{"formula": "hydroxylated hexagonal La2O3(0001) at a coverage of 10.0 OH per nm²", "case": "band of the bend of OH bonded to three La (mixed with the bend of OH bonded to two La; the 4th highest in wavenumber of 6 such; 5 modes per cell), cell covering 1.2 square nanometres", "xc": "DFT-PBEsol", "remark": "not checked against measurements; one of several forms of this termination", "infrared intensity (per cell, field normal to the surface) [km/mol]": 59}
{"formula": "the reaction CH2OH* → CHOH* + H* on Si-terminated hexagonal MoSi2(10-11)", "xc": "rev-vdW-DF2", "remark": "not checked against measurements; the surface itself rearranges", "reaction energy (each species adsorbed separately) [eV]": 0.09}
{"formula": "W native oxide, modeled as a-WO3 with 4.1 OH/nm²", "case": "inhibitor layer of bis(dimethylamino)dimethylsilane (bound by SiMe2(NMe2)2 + 2 H* → SiC4H13N* + C2H7N), cell footprint 1.46 nm²", "xc": "r2SCAN+rVV10", "remark": "this method missed its lab check on layers' densities and losses; one patch of a glass that a learned potential made; the first product reacted further", "saturation coverage (until sites run out or further molecules gain over 1.1 eV less than the first) [molecules per nm²]": 2.0}
{"formula": "amorphous HfO2 with a surface OH density of 6.7 nm⁻²", "case": "band of the bend of OH bonded to two Hf (the 2nd highest in wavenumber of 5 such; 2 modes per cell), cell covering 1.2 square nanometres", "xc": "r2SCAN+rVV10", "remark": "not checked against measurements; one small patch, and a learned potential made the glass", "infrared intensity (per cell, field normal to the surface) [km/mol]": 15}
{"formula": "TaC", "sg": "Fm-3m", "case": "interstitial F diffusion, stable configuration: substitutional F plus the C it ejects, evaluated at the highest-energy saddle for three-dimensional diffusion, 1 C and 3 Ta around F, host C shifted out of lattice positions", "xc": "DFT-r2SCAN", "shortest F-C distance [Å]": 1.88, "shortest F-Ta distance [Å]": 2.09, "distance of F from the nearest ideal C site (a vacated one) [Å]": 0.98}
{"formula": "Al2Y", "sg": "Fd-3m", "case": "Al interstitial", "xc": "PBEsol + defect scattering theory", "remark": "not checked against measurements; a host atom left its site as it relaxed", "residual resistivity in the dilute limit [μΩ cm per at.%]": 37.6}
{"formula": "orthorhombic Hf0.5Zr0.5O2(100) slab supported on non-crystalline SiO2", "case": "Zr atom (bonded to 6 O at 2.04 to 2.25 Å; 2.3 Å from the defect's centre; 1.0 Å into the orthorhombic Hf0.5Zr0.5O2 from the interface) at an O vacancy (charge -1; spin moment 1 μB; 0.3 Å into the orthorhombic Hf0.5Zr0.5O2 from the interface) in a stack", "xc": "PBEsol ΔSCF on HSE06 geometries", "remark": "atoms' shifts narrowly missed their lab check; one small model of the interface; the alloy is an ordered stand-in; the mean of any spin-split line; includes a move of the unpaired electrons, which photoemission may not show", "core-level Zr 3d binding-energy shift (relative to the mean line inside the orthorhombic Hf0.5Zr0.5O2 without the defect) [eV]": -1.31}
{"formula": "gas-phase electron-impact dissociative ionization e + RuOBr → RuBr⁺ + O + 2e", "xc": "CCSD(T)//ωB97X-D3(BJ)", "remark": "not checked against measurements; some of this molecule's thresholds have a large triples correction; a ground state's spin is unsure", "thermochemical threshold energy at 0 K [eV]": 12.80}
{"formula": "rutile TiO2 with 1 Sc_Ti and 1 H_i per 8-f.u. cell", "case": "most stable configuration found, cell and ions fully relaxed, P1 symmetry, ideal rutile axes (a ≤ b)", "xc": "DFT-PBEsol", "remark": "the same calculation in r2SCAN+rVV10 missed its lab check; undoped rutile TiO2 comes out much too soft", "soft-mode frequency along a [cm-1]": 71, "soft-mode frequency along b [cm-1]": 166, "soft-mode frequency along c [cm-1]": 97, "soft-mode share of the ionic permittivity along a": 0.20, "soft-mode share of the ionic permittivity along b": 0.47, "soft-mode share of the ionic permittivity along c": 0.14}
{"formula": "Ru cluster with 6 atoms on Pt(111)", "case": "no reaction with the surface", "xc": "DFT-PBEsol", "remark": "the same calculation in r2SCAN+rVV10 missed its lab check; its magnetic state differs between methods", "energy of the heaped or upright form less the flat-lying form [eV]": 0.66}
{"formula": "β-Si3N4(0001) with 6.0 NH2 and 6.0 NH per nm²", "case": "band of the rock of NH2 bonded to two Si (one mode per cell) at the reacting site before the step N-MoF5* + NH3 → N-MoF4(NH2)* + HF (earlier: MoF6 binds at N-H and loses F as HF; one surface proton had also moved), 1.5 nm² cell", "xc": "r2SCAN+rVV10", "remark": "such values missed their lab check in r2SCAN+rVV10; less sure, as it couples to atoms that were held", "harmonic wavenumber [cm-1]": 774}
{"formula": "an N vacancy near the interface of Si3N4 on the polar faces of Al0.25Ga0.75N", "case": "1.8 Å into the amorphous Si3N4 from interface 2, the N face, (000-1), of Al0.25Ga0.75N against Si3N4, at a site bonded to 3 Si", "xc": "DFT-r2SCAN", "remark": "one site in one model; a metastable level in HSE06; the carrier is trapped on other atoms nearby; the same calculation in HSE06 missed its lab check", "transition level above valence band of Al0.25Ga0.75N (0/-1) [eV]": 1.32}